α-cristobalite SiO2(101) with a single-silanol surface concentration of 4.9 × 10¹⁴ cm⁻², reaction O-H* + Ta(OMe)5 → O-Ta(OMe)4* + MeOH (first ligand exchange), A_cell = 1.63 nm² by RPBE//r²SCAN+rVV10 (remark: not checked against measurements) → ΔE_ads of the pre-reaction complex (negative when bound) 0.24 eV, ΔE from infinitely separated reactants to infinitely separated products -0.14 eV, overall reaction energy at the most favourable site found (isolated reactants → isolated products) -0.08 eV, ΔE (separated reactants → adsorbed products, before desorption) -0.33 eV, volatile by-product desorption energy 0.20 eV
HfO2(001) (monoclinic, hydroxylated, bridging OH at 7.6 nm⁻²), intact adsorbed Cl2, adsorption density 0.95 nm⁻² by r²SCAN on r²SCAN+rVV10 geometries → vacuum level with the adsorbate relative to that of the adsorbate-free surface 0.14 eV